Simulation summary

DFT-r2SCAN predicts that ThNI (space group P4/nmm) has an ε∞ of 5.70. DFT-r2SCAN gives Sm3NbO7 (samarium niobium oxide) (space group Amm2) an ε∞ of 4.54, a wavenumber of the lowest optical phonon at the Γ point of 70 cm^-1, a highest Γ-point phonon frequency including LO–TO splitting of 862 cm^-1 and a mean polar phonon frequency of 151 cm^-1. DFT-r2SCAN predicts that Al2B2Na2O7 (space group P-31c) has an ε∞ of 2.39, a wavenumber of the softest optical phonon of -67 cm^-1 and a highest Γ-point phonon frequency including LO–TO splitting of 1413 cm^-1. DFT-r2SCAN predicts that ClFHRb (space group Ima2) has an ε∞ of 2.15, a wavenumber of the lowest optical phonon at the Γ point of 43 cm^-1, a highest Γ-point phonon frequency including LO–TO splitting of 2685 cm^-1 and a mean polar phonon frequency of 69 cm^-1. DFT-HSE06 predicts that KBi(CO3)2 (space group C2/c) has an ε∞ of 2.88, a wavenumber of the lowest optical phonon at the Γ point of 53 cm^-1 and a highest Γ-point phonon frequency including LO–TO splitting of 1632 cm^-1. DFT-r2SCAN predicts that AsClCu (space group P-3m1) has an ε∞ of 7.47, a wavenumber of the lowest optical phonon at the Γ point of 42 cm^-1, a highest Γ-point phonon frequency including LO–TO splitting of 332 cm^-1 and a mean polar phonon frequency of 157 cm^-1. DFT-r2SCAN predicts that strontium azide (space group Fddd) has an ε∞ of 2.84, a wavenumber of the lowest optical phonon at the Γ point of 56 cm^-1 and a highest Γ-point phonon frequency including LO–TO splitting of 2247 cm^-1. DFT-r2SCAN predicts that Ba3I5Cl (space group Amm2) has an ε∞ of 3.94.